Simulation summary

| Compound | Symmetry | Case | Method | Result |
|---|---|---|---|---|
| KLa2Ga3GeAs4O2 | P21/m | temperature: 300 | r²SCAN | lattice thermal conductivity along c at 300 K by the Boltzmann equation in r2SCAN 2.43 W/(m K) |
| ordered Sn0.25Ge0.25Si0.5(013) | I212121 | - | r²SCAN | surface energy 1.16 J/m² |
| ScHfNb4 | P-3m1 | - | GGA-PBEsol | net moment 0.00 μB per atom |
| GePN3 | Cc | - | r²SCAN | volume 12.0 Å³ per atom |